DFT results

PET-OMat-S (machine-learned potential) run on Ni2NdGe2 in I4/mmm, tetragonal finished: formation enthalpy = -0.69 eV/atom
LDA run on RhCoV6 in Pm-3, cubic (remark: doubtful: it includes the strain energy of another functional's geometry) finished: formation enthalpy = -0.26 eV/atom
MACE-MPA-0 (machine-learned potential) run on MoWPt4Si6 in Pm finished: formation enthalpy = -0.56 eV/atom
r²SCAN run on Ta2CoNi5Al4 in I4/mmm finished: formation enthalpy = -0.50 eV/atom
TM run on CuMoTi2 in Fm-3m, cubic (remark: doubtful: it includes the strain energy of another functional's geometry) finished: formation enthalpy = -0.09 eV/atom
LDA run on Mo2W3TaN6 in P3m1, trigonal (remark: doubtful: it includes the strain energy of another functional's geometry) finished: formation enthalpy = -0.54 eV/atom
PBEsol+D3(BJ) run on Sb2SSeI2 in Pm, monoclinic, two-dimensional (2D) nanosheet, thickness 1 layer (remark: doubtful: it includes the strain energy of another functional's geometry) finished: formation enthalpy = -0.36 eV/atom
MACE-MPA-0 (machine-learned potential) run on RhRb2Cs2O4 in Cm, monoclinic finished: formation enthalpy = -1.20 eV/atom
r²SCAN run on PtLi2Na2O4 in Cm, monoclinic finished: formation enthalpy = -1.37 eV/atom
r2SCAN+D3(BJ) run on ReWS2Se2 in Cm, monoclinic finished: formation enthalpy = -0.54 eV/atom
MACE-MPA-0 (machine-learned potential) run on Co4CaAs2 in P4_2/mnm, tetragonal finished: formation enthalpy = -0.39 eV/atom
PBEsol run on Zn2C2P3N in Cc, monoclinic finished: formation enthalpy = 0.40 eV/atom
PBEsol run on hexagonal GaYO3 in P6_3cm, hexagonal finished: formation enthalpy = -2.82 eV/atom
PBEsol run on Os2GdSi2 in I4/mmm, tetragonal finished: formation enthalpy = -0.73 eV/atom
PBEsol run on Co6Ir6MoNb3 in Imm2, orthorhombic finished: formation enthalpy = -0.36 eV/atom
r²SCAN run on Co7Rh2Ir5 in P3m1, trigonal finished: formation enthalpy = 0.04 eV/atom
HSE06 run on Ga3NiLa in I-4m2, tetragonal (remark: doubtful: it includes the strain energy of another functional's geometry) finished: formation enthalpy = -0.62 eV/atom
r2SCAN+D3(BJ) run on ZrHf5S2Se10 in P1, triclinic finished: formation enthalpy = -1.62 eV/atom
PBEsol run on GaPtCoTi in I-4m2, tetragonal finished: formation enthalpy = -0.70 eV/atom
r2SCAN+D3(BJ)-ATM run on majindeite (Mo3Mg2O8) (remark: doubtful: a label or description may not fit the structure that was computed) finished: formation enthalpy = -2.39 eV/atom
MACE-MPA-0 (machine-learned potential) run on ordered SrSe0.8Te0.2 in I4/m, tetragonal finished: formation enthalpy = -2.00 eV/atom
LDA run on Sn4Ni2Pd in C2/m, monoclinic (remark: doubtful: it includes the strain energy of another functional's geometry) finished: formation enthalpy = -0.29 eV/atom
MACE-MPA-0 (machine-learned potential) run on Cu2Co3 in R-3m, rhombohedral finished: formation enthalpy = 0.10 eV/atom
PBEsol run on Sn2TeSeO10 in C2, monoclinic finished: formation enthalpy = -1.05 eV/atom